First-principles data

Calculations on Si–Si bond scission in SiF3-Si(SiH3)(GeH3)2 (SiGe cluster model) by aqueous F⁻ (with 3 extra explicit water molecules and 1 M etchant, via an associative route) with PBE0-D3(BJ)/SMD//B3LYP-D4 (remark: this method missed its lab check) yield a Gibbs free energy of the first intermediate (adduct) relative to the separated reactants at 25 °C of -19.4 kJ mol⁻¹, a Gibbs free energy change ΔG on going from the separated reactants to the second TS (Si–O bond formation) at 25 °C of 9.1 kJ mol⁻¹, a Gibbs free energy of the second intermediate (adduct) relative to the separated reactants at 25 °C of -4.3 kJ mol⁻¹, a Gibbs energy of the third transition state relative to the separated reactants (Si-Si breaks and H transfer, 25 °C) of 30.0 kJ/mol, a free-energy change for forming the third intermediate (cleaved bond, new group at the reaction centre) from the separated reactants at 25 °C of 8.3 kJ mol⁻¹ and a ΔG of the product complex vs. separated reactants (25 °C) of -94.4 kJ mol⁻¹.

Calculations on the aqueous cleavage of the Ga-O bond of Ga(OH)2(H2O)-OIn(OH)2(H2O) (a cluster model of an oxide of In, Ga, Zn or Sn, such as IGZO or ITO) by HF2⁻ (1 M etchant, 3 more waters treated explicitly, bond from the metal to the incoming group forms first) with ωB97M-V/C-PCM//B3LYP-D4 (remark: this method missed its lab check; includes the metal's uptake of water; the metal may hold too few waters; forms with a further bridge, which can be much lower, were left out) yield a free energy of intermediate 1 (bond not yet cleaved, new ligand other than water bound to the metal) at 25 °C with respect to the separated reactants of -78.2 kJ mol⁻¹, a Gibbs free energy change ΔG on going from the separated reactants to the second TS (Ga–F bond formation) at 25 °C of -62.4 kJ mol⁻¹ and a Gibbs energy of the 2nd intermediate with respect to the infinitely separated reactants at 25 °C (bond retained, new group other than water coordinated to the metal) of -91.4 kJ mol⁻¹.